Calculated properties

r2SCAN on HSE06 geometries run on wurtzite aluminum nitride, nitrogen-on-aluminum antisite defect (NAl), charge +3, spin 1/2, about Cs symmetry, nucleus: Al with 4 N at 1.88 to 1.91 Å, 3.37 Å from the atom with the most spin finished: ²⁷Al CQ = 2.20 MHz, net unpaired spin inside the atomic Voronoi polyhedron = -0.001 electrons
DD-PBE0 on HSE06 geometries run on alpha-Al2O3 (space group R-3c), interstitial Fe, charge -1, spin 1/2, about C1 symmetry, nucleus: Al with 6 O at 1.84 to 1.98 Å and 1 Fe at 2.26 Å, 2.26 Å from the atom with the most spin (remark: this charge is never the stable one) finished: ²⁷Al CQ = -8.83 MHz, net unpaired spin inside the atomic Voronoi polyhedron = 0.003 electrons